First-principles data

DFT-r2SCAN gives BaIn2Ge2 (space group P-3m1) an imaginary part of the dielectric constant due to interband transitions at 3 eV of 20 and an imaginary part of the dielectric constant due to interband transitions at 5 eV of 7.2.
DFT-r2SCAN predicts that Co6Ga5Al (space group Cmmm) has a largest on-site spin moment (sphere-integrated) of 0.70 Bohr magnetons.
r2SCAN shifted to the HSE06 gap gives BaZn2As2 (space group P-3m1) an ordinary-ray index of refraction at a wavelength of 589 nm of 4.19 and a real part of the refractive index for E ∥ c at 589 nm of 4.28.
r2SCAN+rVV10 gives C8H20N10Ni (space group P2_1/c) a Ni 3d electron count per atom (filled states) of 8.5, an occupied Ni 3d band center relative to the valence band maximum of -1.34 eV, a C 2p electron count per atom (filled states) of 2.5, an occupied C 2p band center relative to the valence band maximum of -6.84 eV, a N 2p electron count per atom (filled states) of 3.8 and an occupied N 2p band center relative to the valence band maximum of -5.50 eV.
r2SCAN+rVV10 shifted to the HSE06 gap predicts that CsLuMnSe3 (space group Cmcm) has a long-wavelength index of refraction of 2.28, a high-frequency relative permittivity of 5.21, an index of refraction n for 589 nm light of 2.42, a long-wavelength Δn of 0.173, an optical birefringence at 589 nm of 0.246 and an Abbe coefficient of 12.
DFT-r2SCAN gives antimony-121 Mössbauer spectra of Ba2Cu4BiSb3 (space group P-4m2) a mean isomer shift δ with respect to InSb of 0.61 mm/s.
DFT-r2SCAN gives La2Pd3PtSb4 (space group P-4m2) a real part of the dielectric function at 633 nm of 1.7 and an imaginary part of the dielectric function at 633 nm of 17.
DFT-r2SCAN predicts that C15 ZrCo2 (remark: metallic, and in good metals electrons carry most of the heat) has a κel at 300 K from the Wiedemann–Franz relation of 16 W m⁻¹ K⁻¹, a B/G ratio of 2.17, a speed of longitudinal sound waves of 5.67 km/s, a shear wave velocity of 3.03 km/s, a mean sound velocity vm of 3.38 km/s, a Debye characteristic temperature of 418 K and a κph,min of 1.1 W m⁻¹ K⁻¹. As measured, it has a Debye temperature of 420 K (from elastic constants).